Simulation summary

* ScAgGe (P-62m, no. 189): r2SCAN Δa/a_0 in percent at a ΔV/V_0 of 1% 0.33, axial strain ε_c (%) at a volume strain of 1% 0.33